1. CH$_{3}$C(CH)OH adsorbate on NiAl(100), Al-terminated: rev-vdW-DF2 (remark: some starts fell apart, so it may be short-lived) net Bader charge of the adsorbate -0.91 e, adsorption-induced work function change at a coverage of one adsorbate per 1.0 nm² -0.82 eV, highest-frequency harmonic mode of the adsorbate 3529 cm^-1
2. adsorbed HI on Ru(0001) with preadsorbed CH$_{2}$CHCHCH$_{2}$ at 2.0 per nm², 1.02 nm² cell: rev-vdW-DF2 net Bader charge of the adsorbate -0.01 e, adsorption-induced work function change -0.19 eV, highest-frequency harmonic mode of the adsorbate 1390 cm^-1
3. BF$_{3}$ adsorbed on the clean Pt(111) surface, coverage 0.94 per nm², intact: r²SCAN+rVV10 net Bader charge of the adsorbate -0.05 e, work function change upon adsorption -0.07 eV
4. cyclic CH(O)CHCHCHCHCH adsorbed on the W(110) surface: rev-vdW-DF2 net Bader charge of the adsorbate -1.74 e, adsorption-induced work function change at a coverage of one adsorbate per 1.14 nm² -0.78 eV, highest-frequency harmonic mode of the adsorbate 3065 cm^-1
5. Cl$_{2}$ on a GaN(0001) slab with OH on three out of four top Ga atoms and H$_{2}$O on the others, coverage 0.95 per nm², intact: r²SCAN+rVV10 (remark: the slab has an unscreened polarization field; the surface is metastable, as it has a lower form) net Bader charge of the adsorbate -0.13 e, ΔE$_{vac}$ on adsorption 0.41 eV
6. SOCl$_{2}$ adsorbed on H-terminated Si(111), with one H on each top Si atom, coverage 0.87 per nm², intact: r²SCAN+rVV10 (remark: at best metastable, as a reacted form is lower in r2SCAN+rVV10) net Bader charge of the adsorbate -0.04 e, ΔE$_{vac}$ on adsorption 0.40 eV
7. Co(CH3N(CH2)CH2CH2N(CH3)CH3) adsorbed on Al/Co-terminated CoAl(110) precovered with 2.2 I per nm², 0.91 nm² cell: rev-vdW-DF2 net Bader charge of the adsorbate -0.38 e, adsorption-induced work function change -1.76 eV, highest-frequency harmonic mode of the adsorbate 3036 cm^-1
8. Rh(acac)(cod) adsorbed on Rh(211) precovered with 7.3 CO per nm², 1.78 nm² cell, acac: acetylacetonate, cod: 1,5-cyclooctadiene: rev-vdW-DF2 net Bader charge of the adsorbate 0.32 e, adsorption-induced work function change -1.51 eV, highest-frequency harmonic mode of the adsorbate 3083 cm^-1
9. N$_{2}$O over fluorinated c-Y$_{2}$O$_{3}$(111) (bixbyite, 3.1 F_br per nm²), coverage 0.52 per nm², intact: r²SCAN+rVV10 net Bader charge of the adsorbate -0.01 e, ΔE$_{vac}$ on adsorption -0.06 eV
10. SiF4 adsorbed on α-cristobalite SiO2(101) with 4.9 F per nm², coverage 0.61 per nm², intact: r²SCAN+rVV10 net Bader charge of the adsorbate -0.01 e, ΔE$_{vac}$ on adsorption -0.03 eV
11. Mo/Si-terminated tetragonal MoSi$_{2}$(110) with adsorbed cyclo[CH(SiH)CHCHCHCH]: rev-vdW-DF2 net Bader charge of the adsorbate -1.43 e, adsorption-induced work function change at a coverage of one adsorbate per 1.25 nm² -0.27 eV, highest-frequency harmonic mode of the adsorbate 3074 cm^-1
12. SiFI2 on (010)-oriented NiSi with a mixed Ni/Si terminating layer (crystal axes chosen so that b < a < c): rev-vdW-DF2 net Bader charge of the adsorbate -0.20 e, adsorption-induced work function change at a coverage of one adsorbate per 1.16 nm² -0.13 eV, highest-frequency harmonic mode of the adsorbate 824 cm^-1
13. Hf(NMe2)4 adsorbed on fluorinated MgO(111), with 13.1 bridging F per nm², coverage 1.09 per nm², intact: r²SCAN+rVV10 (remark: a dense layer's value rather than a lone molecule's) net Bader charge of the adsorbate 0.05 e, ΔE$_{vac}$ on adsorption 0.01 eV
14. RuO$_{4}$ adsorbed at the bare (010) face of β-Ga$_{2}$O$_{3}$, coverage 0.73 per nm², intact: r²SCAN+rVV10 (remark: the gap nearly closes, so it's sensitive to the cell and method; the surface is metastable, as it has a lower form) net Bader charge of the adsorbate -0.55 e, ΔE$_{vac}$ on adsorption 0.36 eV, modulus of the adsorbate's Hirshfeld-projected spin magnetic moment 0.67 Bohr magnetons
15. CH3O adsorbed on Mo(110) precovered with 4.5 N(CH3)2 per nm², 1.12 nm² cell: rev-vdW-DF2 (remark: the layer rearranges into a higher form than its reference, and a lower one may exist) net Bader charge of the adsorbate -0.65 e, adsorption-induced work function change -0.14 eV, highest-frequency harmonic mode of the adsorbate 2980 cm^-1
16. SiH$_{3}$N(CH$_{3}$)$_{2}$ adsorbed on Si-terminated NbSi$_{2}$(10$\bar{1}$2) precovered with 5.2 I per nm², 1.53 nm² cell: rev-vdW-DF2 (remark: an adsorbed state may be short-lived) net Bader charge of the adsorbate -0.11 e, adsorption-induced work function change -0.40 eV, highest-frequency harmonic mode of the adsorbate 3089 cm^-1
17. ZrHF$_{3}$ at Al-terminated ZrAl$_{3}$(110) (D0₂₃ phase): rev-vdW-DF2 net Bader charge of the adsorbate -1.83 e, adsorption-induced work function change at a coverage of one adsorbate per 1.47 nm² -0.04 eV, highest-frequency harmonic mode of the adsorbate 1239 cm^-1
18. CHCHCHCHCCH$_{2}$C_ads on iridium (100): rev-vdW-DF2 net Bader charge of the adsorbate -0.75 e, adsorption-induced work function change at a coverage of one adsorbate per 1.19 nm² -1.08 eV, highest-frequency harmonic mode of the adsorbate 3028 cm^-1
19. atomic nitrogen adsorbed on the clean (110) facet of Cu, coverage 0.93 per nm²: r²SCAN+rVV10 net Bader charge of the adsorbate -1.16 e, work function change upon adsorption 0.10 eV, modulus of the adsorbate's Hirshfeld-projected spin magnetic moment 0.00 Bohr magnetons
20. Si$_{2}$Cl$_{6}$ on the Ni-terminated (100) surface of δ-Ni$_{2}$Si (axes b < a < c) bearing 1.9 PF$_{3}$ species per nm², 1.05 nm² cell: rev-vdW-DF2 net Bader charge of the adsorbate 0.03 e, adsorption-induced work function change -0.82 eV, highest-frequency harmonic mode of the adsorbate 591 cm^-1
21. Al(CH$_{3}$)$_{2}$Cl on Al-terminated RuAl(100) with a preadsorbed CH$_{3}$ density of 6.5 × 10¹⁴ cm⁻², 1.07 nm² cell: rev-vdW-DF2 (remark: an adsorbed state may be short-lived) net Bader charge of the adsorbate -0.02 e, adsorption-induced work function change 0.56 eV, highest-frequency harmonic mode of the adsorbate 3006 cm^-1
22. Co(acac)2 adsorbed on Co/Si-terminated CoSi(100) precovered with 20.5 Co per nm², 1.56 nm² cell, acac: acetylacetonate: rev-vdW-DF2 net Bader charge of the adsorbate -1.17 e, adsorption-induced work function change -0.89 eV, highest-frequency harmonic mode of the adsorbate 3042 cm^-1
23. octafluorocyclobutane adsorbed on bare Al(111), coverage 0.91 per nm², intact: r²SCAN+rVV10 (remark: some Bader basins are ill defined) net Bader charge of the adsorbate -0.08 e
24. HI adsorbed on Si-terminated Mo$_{3}$Si(110) precovered with 5.9 I per nm², 1.35 nm² cell: rev-vdW-DF2 net Bader charge of the adsorbate -0.03 e, adsorption-induced work function change 0.14 eV, highest-frequency harmonic mode of the adsorbate 2047 cm^-1
25. SiHCl$_{2}$ on Si-terminated NiSi$_{2}$(111) with a preadsorbed CH$_{2}$CHCH$_{2}$ density of 5.2 × 10¹⁴ cm⁻², 1.15 nm² cell: rev-vdW-DF2 (remark: the surface itself rearranges; the layer has a lower arrangement that the search missed; the search may have missed a lower arrangement of the layer) net Bader charge of the adsorbate -0.24 e, adsorption-induced work function change 0.41 eV, highest-frequency harmonic mode of the adsorbate 2207 cm^-1
26. GaMe3 adsorbed on β-Si3N4(10-10) with 4.5 NH2 and 4.5 NH per nm², coverage 0.76 per nm², intact: r²SCAN+rVV10 net Bader charge of the adsorbate -0.13 e, ΔE$_{vac}$ on adsorption 0.53 eV
27. HCl* on Al-terminated θ-CuAl$_{2}$(001) with 19.2 H* per nm² already present, 1.46 nm² cell: rev-vdW-DF2 net Bader charge of the adsorbate -0.03 e, adsorption-induced work function change 0.25 eV, highest-frequency harmonic mode of the adsorbate 2681 cm^-1
28. CoCl on Si-terminated CoSi$_{2}$(111) with a preadsorbed N(CH$_{3}$)$_{2}$ density of 3.6 × 10¹⁴ cm⁻², 1.12 nm² cell: rev-vdW-DF2 net Bader charge of the adsorbate -0.59 e, adsorption-induced work function change 0.71 eV, highest-frequency harmonic mode of the adsorbate 322 cm^-1
29. hexafluorobutadiene adsorbed on Si0.5Ge0.5(100)-(2×1), with one Cl on each dimer atom, coverage 0.82 per nm², intact: r²SCAN+rVV10 (remark: one random arrangement of the alloy) net Bader charge of the adsorbate -0.02 e, ΔE$_{vac}$ on adsorption 0.08 eV
30. Al(C$_{2}$H$_{5}$)$_{3}$ on Al/Rh-terminated RhAl(110) in the presence of preadsorbed C$_{2}$H$_{5}$ (4.0 × 10¹⁴ cm⁻²), 1.01 nm² cell: rev-vdW-DF2 (remark: it may split as it lands) net Bader charge of the adsorbate 0.24 e, adsorption-induced work function change 0.00 eV, highest-frequency harmonic mode of the adsorbate 3038 cm^-1
31. SiH$_{2}$I$_{2}$ on the unhydroxylated, clean rutile TiO$_{2}$(110) slab, coverage 0.87 per nm², intact: r²SCAN+rVV10 (remark: at best metastable, as a reacted form is lower in r2SCAN+rVV10) net Bader charge of the adsorbate 0.13 e, ΔE$_{vac}$ on adsorption -0.73 eV
32. Ta((CH3)3CN)(HN(CH3)2)(NH) adsorbed on N-terminated ε-TaN(10-11): rev-vdW-DF2 net Bader charge of the adsorbate -0.33 e, adsorption-induced work function change at a coverage of one adsorbate per 1.96 nm² -0.91 eV, highest-frequency harmonic mode of the adsorbate 3332 cm^-1